Computed values

| Crystal | Space group | Case | Method | Remark | Result |
|---|---|---|---|---|---|
| thallium hexachlorostannate | Fm-3m | ε_biax = +1.5% in the (001) plane | PBEsol | - | strain energy 0.722 meV per atom; mean in-plane normal stress in the tension-positive convention 0.343 GPa |
| TiCoNi2 | P4/mmm | ε_biax = -2% in the (001) plane | EAM (force field) | - | strain energy 4.856 meV per atom; mean in-plane normal stress in the tension-positive convention -3.361 GPa |
| La4NiO8 | Cmmm | +1% axial strain along [001] at fixed cross-section | PBEsol | - | strain energy 0.723 meV per atom; uniaxial stress (+ tensile, − compressive) 1.946 GPa |
| TiNbN2 | P4/mmm | +1.6% biaxial strain in the (001) plane, other dimensions held | PBEsol | doubtful | strain energy 11.69 meV per atom |
| Pd8Sn3 | C2/m | +4.5% uniaxial strain along [100] | HSE06 | - | strain energy 3.623 meV per atom; uniaxial stress (+ tensile, − compressive) 1.991 GPa |
| A15 Mo3Pt | - | +2% (001) biaxial strain, out-of-plane dimension fixed | MEAM (force field) | - | strain energy 24.71 meV per atom; mean in-plane normal stress in the tension-positive convention 12.24 GPa |
| MgLa2TaO6 | R-3 | ε_biax = -3% in the (11-20) plane | PET-MAD-S 1.6 (machine-learned potential) | - | strain energy 19.39 meV per atom; mean in-plane normal stress in the tension-positive convention -8.729 GPa |
| ordered LiSn0.5Ge0.5S2 | Cm | -1.5% (100) biaxial strain, out-of-plane dimension fixed | r2SCAN | - | strain energy 3.457 meV per atom; mean in-plane normal stress in the tension-positive convention -1.621 GPa |
| Y4Hf3 | I4/mmm | ε_biax = +3% in the (001) plane | PET-OMat-S (machine-learned potential) | - | strain energy 8.624 meV per atom; mean in-plane normal stress in the tension-positive convention 1.621 GPa |
| BaCu2O2 | I4_1/amd | ε_biax = +3% in the (110) plane | PBEsol | - | strain energy 8.415 meV per atom; mean in-plane normal stress in the tension-positive convention 2.990 GPa |
| Ti3MoAl2 | P-3m1 | ε_[0001] = +1.5%, uniaxial | MS-B86bl | - | strain energy 2.157 meV per atom; uniaxial stress (+ tensile, − compressive) 3.228 GPa |
| Rh4CuAl5 | P4/mmm | ε_biax = -1.2% in the (001) plane | r2SCAN | - | strain energy 4.172 meV per atom; mean in-plane normal stress in the tension-positive convention -4.234 GPa |
| V3Co7 | C2/m | ε_biax = -1% in the (100) plane | MEAM (force field) | - | strain energy 1.882 meV per atom; mean in-plane normal stress in the tension-positive convention -2.659 GPa |
| RhCu4Al5 | C2/m | +4.5% (010) biaxial strain, out-of-plane dimension fixed | PET-OMAD-S (machine-learned potential) | - | strain energy 44.46 meV per atom; mean in-plane normal stress in the tension-positive convention 10.25 GPa |
| ordered Hg0.4Zn0.6S | R3m | ε_[1-100] = -2%, uniaxial | r2SCAN | - | strain energy 1.774 meV per atom; uniaxial stress (+ tensile, − compressive) -1.210 GPa |
| V5Ir | Cmmm | +3% (100) biaxial strain, out-of-plane dimension fixed | r2SCAN | doubtful | strain energy 35.07 meV per atom |
| hexagonal yttrium disilicide | - | ε_[0001] = -2%, uniaxial | SevenNet-l3i5 (machine-learned potential) | - | strain energy 2.726 meV per atom; uniaxial stress (+ tensile, − compressive) -2.256 GPa |
| HfZrTiNi4As3P | Pm | ε_biax = -1% in the (001) plane | PBEsol | - | strain energy 2.798 meV per atom; mean in-plane normal stress in the tension-positive convention -2.820 GPa |
| In3AuAl3Ge2 | P-62m | ε_biax = -1.2% in the (10-10) plane | r2SCAN | - | strain energy 1.032 meV per atom; mean in-plane normal stress in the tension-positive convention -0.876 GPa |
| Ba3Sc4O9 | R-3 | -3% biaxial strain in the (0001) plane, other dimensions held | PET-MAD-S 1.6+D3(BJ) (machine-learned potential) | - | strain energy 28.18 meV per atom; mean in-plane normal stress in the tension-positive convention -10.85 GPa |
| 36H-SiC | P3m1 | -1.5% biaxial strain in the (0001) plane | r2SCAN | - | strain energy 9.380 meV per atom; mean in-plane normal stress in the tension-positive convention -9.980 GPa |
| WC-type molybdenum monocarbide | - | ε_biax = +0.75% in the (0001) plane | PET-OMAD-S (machine-learned potential) | - | strain energy 2.251 meV per atom; mean in-plane normal stress in the tension-positive convention 4.681 GPa |
| zirconium triselenide | P2_1/m | ε_[001] = +0.8%, uniaxial | r²SCAN+D3(BJ) | - | strain energy 0.170 meV per atom; uniaxial stress (+ tensile, − compressive) 0.337 GPa |
| SrGaSiH | P3m1 | +2.4% (10-10) biaxial strain, out-of-plane dimension fixed | SOGGA | - | strain energy 8.114 meV per atom; mean in-plane normal stress in the tension-positive convention 2.953 GPa |
| ordered Ba1.5Sr0.5GeO4 | Amm2 | +3% shear, axes [100] and [010] | BEEF-vdW | - | strain energy 2.078 meV per atom; shear component of the stress tensor 1.473 GPa |
| In2Al2NAs3 | Pmm2 | ε_[001] = -1%, uniaxial | MACE-MPA-0 (machine-learned potential) | - | strain energy 0.292 meV per atom; uniaxial stress (+ tensile, − compressive) -0.422 GPa |
| ordered SrTe0.75S0.25 | Pm-3m | ε_[001] = +1%, uniaxial | r2SCAN | - | strain energy 0.883 meV per atom; uniaxial stress (+ tensile, − compressive) 0.801 GPa |
| CsInBiH | P3m1 | +2% (0001) biaxial strain, out-of-plane dimension fixed | MACE-MPA-0 (machine-learned potential) | - | strain energy 4.894 meV per atom; mean in-plane normal stress in the tension-positive convention 1.089 GPa |
| CuAu-ordered copper indium sulfide | P-4m2 | ε_[110] = -1%, uniaxial | PBEsol | - | strain energy 0.279 meV per atom; uniaxial stress (+ tensile, − compressive) -0.403 GPa |
| SrCaCu2As2 | P-3m1 | +0.75% uniaxial strain along [0001] | PET-OMAD-S (machine-learned potential) | - | strain energy 0.259 meV per atom; uniaxial stress (+ tensile, − compressive) 0.515 GPa |
| germanium carbide | P6_3/mmc | ε_[0001] = -3.6%, uniaxial | LDA | - | strain energy 3.475 meV per atom; uniaxial stress (+ tensile, − compressive) -1.384 GPa |
| NbNi2Al8 | Immm | +4.5% (100) biaxial strain, out-of-plane dimension fixed | PET-OMAD-S (machine-learned potential) | - | strain energy 42.98 meV per atom; mean in-plane normal stress in the tension-positive convention 9.430 GPa |